Calculated properties

Within DFT-r2SCAN, intermetallic YZn$_2$Al (Cmcm) is found to have a ΔH$_f$ of -0.46 eV atom⁻¹.
NbPt$_4$S$_6$Se$_4$ (P3m1) was studied in OFR2, where its electronic DOS in a window of about ±0.4 eV centered on the Fermi energy equals 0.216 states/eV per atom.
Within BEEF-vdW, intermetallic Ir$_3$Co$_{13}$ (Cmm2) is found to have a net magnetization of 1.32 μB per atom.
Within r2SCAN+rVV10, zirconium niobium carbide (Zr$_2$Nb$_2$C$_3$) (C2/m) is found to have an electronic DOS in a window of about ±0.2 eV centered on the Fermi energy of 0.297 states/eV per atom.
Within sX-LDA, Th4N2Sb2SO (C222) (on the lattice of Th4N2Bi2SO) is found to have a calculated minimum direct energy gap of 0.498 eV and a median optical transition energy E$_{med}$ of 2.973 eV.
Within rigid-ion Morse (force field), ZrGe$_3$O$_8$ (C2/m) is found to have an average volume per atom of 10.2 Å^3/atom.
cesium rubidium barium phosphide (CsRbBa$_2$P$_2$) (P$\bar{4}$m2) was studied in DFT-HSE06, where its elastic modulus C$_{33}$ equals 44.01 GPa, its elastic modulus C$_{44}$ equals 3.81 GPa, its ν (Hill average) equals 0.355, its longitudinal sound velocity v$_l$ (polycrystalline) equals 2.938 km s⁻¹, its polycrystalline transverse sound velocity equals 1.394 km s⁻¹ and its Debye temperature from elastic constants equals 136.0 K.
Within DFT-r2SCAN, intermetallic Pt$_5$Ni (Cmmm) (remark: doubtful: two programs disagree under PBEsol) is found to have a k (589 nm) of 5.000.
Within PET-OMat-S (machine-learned potential), monoclinic Pb4PSbBr2 (P2/m) is found to have a ΔH$_f$ of -0.40 eV atom⁻¹.
ordered Ge$_{0.2}$Si$_{0.8}$ (I4$_1$/amd) was studied in PET-MAD-S 1.6 (machine-learned potential), where its incompressibility equals 84 GPa.
Within DFT-HSE06, calcium scandium bismuth oxide (Ca$_2$ScBiO$_6$) (R$\bar{3}$) is found to have a calculated bandgap of 4.02 eV.
intermetallic Hf$_2$Mn$_4$Al$_3$ (P$\bar{3}$m1) (AFM stacking of FM (11$\bar{2}$0) layers) was studied in DFT-PBEsol, where its average volume per atom equals 13.9 Å^3/atom.
palladium lead antimonide (Pd$_6$PbSb) (Cm) was studied in TM, where its electronic DOS in a window of about ±0.4 eV centered on the Fermi energy equals 0.451 states/eV per atom.
Within MACE-MPA-0 (machine-learned potential), intermetallic WOs$_2$Ni (P4/mmm) (remark: without LO-TO splitting) is found to have an ω$_{max}$(Γ) of 197 cm⁻¹.
Within DFT-r2SCAN, RuPt2AgCu4 (R-3m) (+1.5% biaxial strain in the (11-20) plane, other dimensions held) is found to have an electronic DOS in a window of about ±0.2 eV centered on the Fermi energy of 0.505 states/eV per atom, a spin polarisation near the Fermi level of -58.20 % and a largest local magnetic moment (spin contribution) of 1.783 Bohr magnetons.
Within DFT (LDA), CaCu2O2 (I41/amd) is found to have a calculated bandgap of 1.42 eV.